First-principles data

Calculations on Hf on Al's site next to a vacancy of Al in α-Al2O3 in R-3c (charge -1, spin 1/2, about C1 symmetry, nucleus: Al with 6 O at 1.84 to 1.99 Å, 1.99 Å from the atom with the most spin) with PBEsol on HSE06 geometries yield an aluminum-27 nuclear quadrupole coupling eQV_zz/h of 3.61 MHz and an atomic spin population (Voronoi partitioning) of -0.004 electrons.

With r2SCAN on HSE06 geometries, we obtain for the Hf–S complex (Hf<sub>Al</sub>–S<sub>N</sub>) in wurtzite aluminium nitride in P6<sub>3</sub>mc (charge 0, spin 1, about C3v symmetry, nucleus: Al with 4 N at 1.84 to 1.91 Å, 3.2 Å from the atom with the most spin, mean of 6 alike) (remark: the sign means little, as η is near 1) an aluminum-27 nuclear quadrupole coupling eQV_zz/h of -3.33 MHz.